PBE gives Ru₄Rh₂CoNiAl₈ (space group Cmmm, #65) (remark: doubtful: it includes the strain energy of another functional's geometry) a mixing energy relative to Ru₂RhNiAl₄ and Ru₂RhCoAl₄ in the Cmmm structure of 0.994 meV per atom.